DFT results

[HSE06 (partly with r2SCAN force constants) + T-matrix and Boltzmann transport] 4H-silicon carbide, substitutional Fe impurity at the Si site, polytype 4H, h site of the Si sublattice, defect charge +1, spin moment 1 μ_B, 1×10²⁰ defects per cm³, excluding scattering by free carriers (remark: the same calculation in r2SCAN missed its lab check on dopants that give free carriers; leaves out scattering by the defect's spin or reorientation; from a small supercell, whose images affect the defect strongly): avg. phonon-defect scattering rate (ΔM only, f = 2 THz) = 0.076 ns⁻¹, avg. phonon-defect scattering rate (ΔM only, f = 3 THz) = 0.44 ns⁻¹, avg. phonon-defect scattering rate (ΔM only, f = 4 THz) = 1.8 ns⁻¹, avg. phonon-defect scattering rate (ΔM only, f = 6 THz) = 22 ns⁻¹, avg. phonon-defect scattering rate (ΔM only, f = 8 THz) = 99 ns⁻¹, avg. phonon-defect scattering rate (ΔM only, f = 12 THz) = 46 ns⁻¹